Computed values

* low-density a-InGaZnO4 model with ρ = 4.75 g·cm⁻³, O atom (neighbours Ga at 1.85 Å (which has 4 O), Zn at 1.91 Å (3 O), Ga at 1.92 Å (3 O); 3.11 Å from the defect) at an O vacancy holding two H (charge +1; as H2; the missing O was bonded to 1 Ga and 2 Zn; nearest metals Ga at 1.8 Å, Zn at 2.6 Å, Zn at 2.8 Å, In at 3.1 Å and Ga at 3.7 Å): HSE06 on r2SCAN geometries (remark: not checked against measurements; a learned potential made the glass; the structure isn't a minimum in HSE06; this form is never the stable one in HSE06) A_iso(¹⁷O) -100 MHz, ¹⁷O hyperfine principal value (smallest in magnitude) -86.0 MHz, intermediate-magnitude principal component of the oxygen-17 hyperfine interaction -87.0 MHz, ¹⁷O hyperfine coupling Azz (largest-magnitude principal value) -126 MHz
* amorphous Ga2O3, O atom (neighbours Ga at 1.85 Å (which has 4 O), Ga at 1.89 Å (3 O), Ga at 2.02 Å (5 O); 3.1 Å from the defect) at an O vacancy (charge +1; the missing O was bonded to 3 Ga; nearest metals Ga at 1.9 Å, Ga at 2.0 Å, Ga at 2.2 Å, Ga at 3.1 Å and Ga at 3.3 Å): HSE06 on r2SCAN geometries (remark: not checked against measurements; a learned potential made the glass; this form is never the stable one in HSE06) A_iso(¹⁷O) -58.8 MHz, ¹⁷O hyperfine principal value (smallest in magnitude) -49.5 MHz, intermediate-magnitude principal component of the oxygen-17 hyperfine interaction -49.7 MHz, ¹⁷O hyperfine coupling Azz (largest-magnitude principal value) -77.2 MHz